Computed values

Compound & Symmetry & System & Functional & Remark & Result \\
\hline
indium digermanate (In₂Ge₂O₇) & Fd3̄m & small electron polaron & DFT-r2SCAN & no self-trapped carrier was found & self-trapping energy 0.00 eV \\
BaCuScTe₂Se & Cmcm & self-localized hole & r²SCAN+rVV10 & no self-trapped carrier was found & self-trapping energy 0.00 eV \\
CuMg₂InS₄ & I4̄2m & small electron polaron & DFT-r2SCAN & no self-trapped carrier was found & self-trapping energy 0.00 eV \\
Bi3Ga5O12 & Ia-3d & self-trapped electron & DFT-r2SCAN & - & self-trapping energy 0.34 eV; depth of the level below the bottom of the conduction band 1.63 eV; lattice distortion energy 1.29 eV \\
Ag₂SnGeS₄ & Pmn2₁ & self-localized hole & DFT-r2SCAN & no self-trapped carrier was found & self-trapping energy 0.00 eV \\
AgZnAsO4 & I-4 & self-trapped electron & DFT-r2SCAN & no self-trapped carrier was found & self-trapping energy 0.00 eV \\
barium ditelluride (BaTe₂) & I4/mcm & small electron polaron & r²SCAN+rVV10 & - & self-trapping energy 0.01 eV; depth of the level below the bottom of the conduction band 0.54 eV; lattice distortion energy 0.53 eV; migration barrier 0.01 eV \\
C7H7LiO4 & P21/c & self-trapped electron & r²SCAN+rVV10 & the carrier may be free & self-trapping energy 0.39 eV; depth of the level below the bottom of the conduction band 0.96 eV; lattice distortion energy 0.57 eV; migration barrier 0.39 eV \\
AgBiCr2O8 & I-4 & self-trapped electron & DFT-r2SCAN & By its imaginary polar vibration the perfect crystal would distort at 0 K, and these numbers are for the undistorted form & self-trapping energy 0.32 eV; depth of the level below the bottom of the conduction band 0.88 eV; lattice distortion energy 0.56 eV; migration barrier 0.12 eV \\
Cd₅OS₄ & I4̄m2 & small electron polaron & DFT-r2SCAN & no self-trapped carrier was found & self-trapping energy 0.00 eV \\
RbGe₃As₃ & Pnma & self-localized hole & r²SCAN+rVV10 & no self-trapped carrier was found & self-trapping energy 0.00 eV \\
KY₃F₁₀ & Fm3̄m & self-localized hole & DFT-r2SCAN & - & self-trapping energy 1.94 eV; Et − Ev 4.59 eV; lattice distortion energy 2.65 eV \\
LiSeF₅ & Cc & self-localized hole & DFT-r2SCAN & - & self-trapping energy 1.55 eV; Et − Ev 3.64 eV; lattice distortion energy 2.09 eV \\
AgCd2InSe4 & I-42m & self-trapped electron & r²SCAN+rVV10 & no self-trapped carrier was found & self-trapping energy 0.00 eV \\
MgSc2S4 & Fd-3m & self-trapped electron & DFT-r2SCAN & no self-trapped carrier was found & self-trapping energy 0.00 eV \\
ordered Hg₀.₅Zn₀.₅Se & Pna2₁ & self-localized hole & r²SCAN+rVV10 & no self-trapped carrier was found & self-trapping energy 0.00 eV \\
beta-sodium tetrahydridoborate & P4₂/nmc & small electron polaron & DFT-r2SCAN & no self-trapped carrier was found & self-trapping energy 0.00 eV \\
ScSbSe3 & R3m & self-trapped hole & r²SCAN+rVV10 & no self-trapped carrier was found & self-trapping energy 0.00 eV \\
orthorhombic silicon(IV) selenide & Ibam & small electron polaron & r²SCAN+rVV10 & no self-trapped carrier was found & self-trapping energy 0.00 eV \\
orthorhombic diruthenium trisilicide & - & self-localized hole & DFT-r2SCAN & no self-trapped carrier was found & self-trapping energy 0.00 eV \\
CaGe2O5 & P-1 & self-trapped hole & DFT-r2SCAN & - & self-trapping energy 0.87 eV; Et − Ev 2.08 eV; lattice distortion energy 1.21 eV; migration barrier 0.36 eV \\
CdZnTe2 & I-42d & self-trapped hole & r²SCAN+rVV10 & no self-trapped carrier was found & self-trapping energy 0.00 eV \\
magnesium germanium nitride (MgGeN₂) & I4̄2d & self-localized hole & DFT-r2SCAN & - & self-trapping energy 0.01 eV; Et − Ev 0.46 eV; lattice distortion energy 0.45 eV \\
yttrium monoaluminate perovskite & - & self-localized hole & DFT-r2SCAN & - & self-trapping energy 0.49 eV; Et − Ev 1.50 eV; lattice distortion energy 1.01 eV; migration barrier 0.04 eV \\